1. In2Al3GaP4Sb2 in Cm: OFR2 (remark: doubtful: it includes the strain energy of another functional's geometry) ΔE<sub>mix</sub> vs. Cm InGa<sub>2</sub>P<sub>2</sub>Sb and Cm InAl<sub>2</sub>P<sub>2</sub>Sb 1.708 meV per atom